- MnNaCs2F6 [C2/m]: r²SCAN+U shifted to the HSE06 gap principal refractive index at 589 nm (4° from a) 1.50, RI at 589 nm (close to the ab-plane normal) 1.52, b-axis refractive index at 589 nm 1.54
- TlFeMo2O8 [P-3m1]: r²SCAN+U shifted to the HSE06 gap ordinary refractive index at 589 nm 2.09, index of refraction for c-polarized light (589 nm) 2.10
- MnBaAsF [P4/nmm]: r²SCAN shifted to the HSE06 gap ordinary refractive index at 589 nm 3.11, index of refraction for c-polarized light (589 nm) 2.61
- C13H10AgF3N4O3S [P-1]: r²SCAN+rVV10 shifted to the HSE06 gap n(589 nm) at 44° from the b axis 1.56, principal refractive index at 589 nm (33° from a) 1.81, n(589 nm) at 49° from the b axis 2.28
- CaSrSi [P4/nmm]: r²SCAN shifted to the HSE06 gap ordinary refractive index at 589 nm 3.99, index of refraction for c-polarized light (589 nm) 4.97
- CuTa2O6 (copper(II) tantalate) [P-1]: r²SCAN shifted to the HSE06 gap principal refractive index at 589 nm (19° from a) 1.92, n(589 nm) at 52° from the b axis 2.04, principal refractive index at 589 nm (axis inclined 29° to c) 2.19
- C6H10N20O6 [P-1]: r²SCAN+rVV10 shifted to the HSE06 gap principal refractive index at 589 nm (axis inclined 31° to c) 1.60, principal refractive index at 589 nm (38° from a) 1.86, n(589 nm) at 30° from the b axis 2.32
- MgNaRbP2O7 [Pna2_1]: r²SCAN shifted to the HSE06 gap a-axis refractive index at 589 nm 1.51, b-axis refractive index at 589 nm 1.52, index of refraction for c-polarized light (589 nm) 1.51
- PaKCs2Se4 [P2/m]: r²SCAN+rVV10 shifted to the HSE06 gap principal refractive index at 589 nm (49° from a) 2.18, b-axis refractive index at 589 nm 2.43, principal refractive index at 589 nm (axis inclined 32° to c) 2.46
- V2BiLuO8 [I-4m2]: r²SCAN shifted to the HSE06 gap ordinary refractive index at 589 nm 2.20, index of refraction for c-polarized light (589 nm) 2.41
- LuBaHO2 [P3_221]: r²SCAN shifted to the HSE06 gap ordinary refractive index at 589 nm 2.00, index of refraction for c-polarized light (589 nm) 2.06
- HgGa2Se3S [P1]: r²SCAN+rVV10 shifted to the HSE06 gap principal refractive index at 589 nm (axis inclined 32° to c) 2.89, principal refractive index at 589 nm (44° from a) 3.01, n(589 nm) at 46° from the b axis 3.09